Computed values

1. aqueous-phase Si-Si bond-breaking reaction of HF<sub>2</sub>⁻ with the SiF-Si dimer of a nine-atom Si(100) cage saturated with hydrogen (a cluster model of silicon), extra explicit waters: 3, etchant: 1 M, mechanism: associative: r2SCAN-D4/SMD//B3LYP-D4 (remark: this method missed its lab check; the change with temperature is unreliable) log₁₀(k<sub>TST</sub>/s⁻¹) per bond (80 °C, [etchant] = 1 M) 4.4
2. SiMe3Cl adsorbed on hydroxylated rutile SnO2(110), with 4.7 terminal OH and 4.7 bridging OH per nm², adsorbed without dissociation, 0.78/nm²: r2SCAN+rVV10 (remark: not checked against measurements; depends on the slab's thickness) E<sub>slab</sub>+ads − E<sub>slab</sub> − E<sub>ads</sub>,free -0.48 eV
3. surface step CH<sub>3</sub>C(C)CHC(CH<sub>2</sub>)CH<sub>2</sub>* + O* → CH<sub>3</sub>C(C)CC(CH<sub>2</sub>)CH<sub>2</sub>* + OH* on the (10-15) face of ruthenium: rev-vdW-DF2 TS C···H distance (bond cleavage) 1.43 Å, H-O separation at the saddle point for the nascent bond 1.23 Å, imaginary frequency of the transition state (magnitude, rigid slab) 1510 1/cm, Q<sub>ads</sub>^TS (Bader, net) -1.71 e, zero-point energy contribution to the forward activation barrier -0.17 eV
4. aqueous cleavage of the Si-O bond of Si(SiH3)3-OH (a cluster model of silicon) by HF with H3O⁺, microsolvated by 3 additional H2O, c(preassociated etchant) = 1 mol/L, direct path without an adduct: PBE0-D3(BJ)/SMD//B3LYP-D4 (remark: this method missed its lab check) ΔG of the reactant complex vs. separated reactants (25 °C) 22.3 kJ/mol, Gibbs free energy of the transition state (Si–F formation, Si–O cleavage, 3 H transfers) relative to the separated reactants at 25 °C 54.2 kJ/mol, relative free energy of the product complex (PC) at 25 °C, with the sum of the isolated reactants set to zero 9.5 kJ/mol
5. beta-silicon nitride in P6<sub>3</sub>/m, hexagonal, O<sub>N</sub>-O<sub>i</sub> complex, charge -3, on the N site with 3 Si at 1.73 to 1.74 Å, atom: Si with 2 O at 1.76 to 1.78 Å, 3 N at 1.84 to 2.02 Å and 1 Si at 2.34 Å, 1.3 Å from the defect: PBEsol ΔSCF on r2SCAN geometries (remark: such values missed their lab check; the frozen core may make Si's shifts 10 to 20% too large) Si 2p core-level shift relative to the perfect crystal -2.44 eV
6. amorphous In-Zn oxide (In:Zn = 1:5), In atom (neighbours O at 2.07, 2.07, 2.15 and 2.19 Å; H at 2.00 Å; nearest metal Zn at 3.03 Å; 2.0 Å from the defect) at an O vacancy holding one H (charge 0; as H on metal; the missing O was bonded to 2 In and 1 Zn; nearest metals In at 2.3 Å, Zn at 2.5 Å, Zn at 2.6 Å, In at 2.7 Å and In at 2.8 Å): r2SCAN (remark: a learned potential made the glass; the structure isn't a minimum in HSE06; this form is never the stable one in HSE06) atomic s spin population ρ<sub>s</sub> in the PAW sphere 0.001 electrons, l = 1 projected spin population in the atom's PAW augmentation sphere 0.004 electrons, d-orbital spin population in the atom's PAW sphere 0.002 electrons
7. aqueous [Sr(H3SiO4)(H2O)6]⁺, distorted dodecahedral, singlet, ligand bound by 1 O and 1 OH, protonated at O ×2 and coordinated O; ligand, in any protonation state: silicate: B3LYP-D4/C-PCM with no outer waters O-H bond distance (most positive H) 0.970 Å, ZPE 487.8 kJ/mol, co-ordination number of the strontium centre 8
8. gas-phase reaction GaBr3(PH3) → GaBr3 + PH3: a collision-limit estimate on ωB97M(2)//PBE0-D3(BJ) (remark: not checked against measurements) log₁₀ of the upper-bound high-pressure-limit rate coefficient in s⁻¹ at 200 °C 10.4, log₁₀ of the upper-bound high-pressure-limit rate coefficient in s⁻¹ at 300 °C 11.6, log₁₀ of the upper-bound high-pressure-limit rate coefficient in s⁻¹ at 400 °C 12.4
9. reaction NbCp(CO)4* → Nb(cyclo[CCHCHCHCH])(CO)4* + H* on Si-terminated NbSi2(10-12): harmonic transition-state theory on RPBE//rev-vdW-DF2 (remark: the surface itself rearranges; the barrier may be far too high, as the path may not begin at the reactant's lowest pose; only an estimate, as no saddle converged) log10 of the backward rate constant in site⁻¹ s⁻¹ at 300 °C and unit coverages 4.4, log10 of the reaction probability per gas-surface collision at 300 °C -22.6
10. InGaZnO<sub>4</sub> (space group R3m) doped with 3.1×10²¹ cm⁻³ Ce on 25% of the In sites, Ga and Zn ordered into separate layers, periodic impurities in the neutral charge state, lattice vectors from r2SCAN before doping, SOC off: LAK on r2SCAN geometries (remark: the same calculation in HSE06 missed its lab check; dopant states pin the Fermi level, so the carrier count is an estimate) Fermi energy referenced to the VBM 2.898 eV, upward shift of the absorption onset energy 0.920 eV
11. cubic Cu (copper) in Fm-3m, cubic, brittle cleavage along a (111) sheet of Rh solutes occupying Cu lattice sites, Rh in the uncleaved crystal, Rh areal density 4.52 nm⁻², i.e. 1 per 4 primitive 2D cells, uncharged cell, interlayer spacing 2.06 Å at the cut: r2SCAN Rh Bader charge -0.44 e, d<sub>min</sub>(Rh-Cu) 2.527 Å, expansion perpendicular to the sheet 0.06 Å
12. Hf<sub>0.5</sub>Zr<sub>0.5</sub>O<sub>2</sub>:Si (polar orthorhombic, Pca2_1) with Si on 3.12% of cation sites and 3.12% of O sites vacant, the vacancies uncompensated, fully relaxed, single Zr<sub>16</sub>Hf<sub>15</sub>SiO<sub>62</sub> SQS: r2SCAN (remark: not checked against measurements) B<sub>H</sub> 194 GPa, G<sub>H</sub> 103 GPa
13. single Cl atom adsorbed on clean TiN(100): r2SCAN+rVV10 (remark: the program warned about an electronic state) nearest-neighbour distance to Ti at the saddle point for the most facile hop 2.70 Å, transition-state height above the clean surface's topmost atom, for the lowest-barrier hop 2.25 Å, q<sub>Bader</sub> at the saddle point of the easiest hop -0.74 e, abs(m<sub>s</sub>) of the adatom from Hirshfeld partitioning, saddle point of the lowest-barrier hop 0.00 Bohr magnetons
14. rhombohedral molybdenum disulphide, Ge<sub>S</sub> defect, Wyckoff 3a site with 3 Mo neighbours, mean distance 2.40 Å, chemical potentials set to the elemental phases: HSE06 (remark: not checked against measurements) defect formation energy at mid-gap 2.77 eV, ground-state defect charge for E<sub>F</sub> − E<sub>V</sub> = E<sub>g</sub>/2 -1 e, defect formation energy at the valence band maximum (q = -1) 3.44 eV, defect formation energy at the valence band maximum (q = -2) 4.30 eV
15. gas-phase reaction W(PF3)3 → W(PF3)2 + PF3: r2SCAN-D4//PBE0-D3(BJ) (remark: this method missed its lab check) reaction enthalpy for bond cleavage at 298 K 286.4 kJ/mol
16. antipolar orthorhombic (Pbca) Hf<sub>0.5</sub>Zr<sub>0.5</sub>O<sub>2</sub> doped with 3.12 cat.% Ca, charge-compensated by oxygen vacancies on 1.56% of the O sites, epitaxially strained to the (111) plane of the polar phase at 0% biaxial strain, in its own lowest-energy orientation, single Zr<sub>16</sub>Hf<sub>15</sub>CaO<sub>63</sub> SQS: LDA (remark: not checked against measurements) energy above the polar Pca2_1 film -12.6 meV per formula unit